Calculated properties

A Zn atom (neighbours O at 1.96, 1.96, 2.08 and 2.20 Å; H at 1.75 Å; nearest metal Ga at 2.84 Å; 1.75 Å from the defect) at an O vacancy holding two H (charge +1; as two H on metals; the missing O was bonded to 1 Ga and 2 Zn; nearest metals Zn at 1.7 Å, Zn at 2.6 Å, Ga at 3.5 Å, Zn at 3.5 Å and Zn at 3.5 Å) in amorphous form of InGaZnO4 was studied in r2SCAN (remark: a learned potential made the glass; the isotropic part lacks core polarization; this form is never the stable one in HSE06), where its zinc-67 isotropic hyperfine constant equals 30.7 MHz, its principal value of A(⁶⁷Zn) with the smallest magnitude equals 17.2 MHz, its intermediate-magnitude principal value of the ⁶⁷Zn hyperfine tensor equals 28.7 MHz and its largest-magnitude principal value of the ⁶⁷Zn hyperfine tensor equals 46.1 MHz.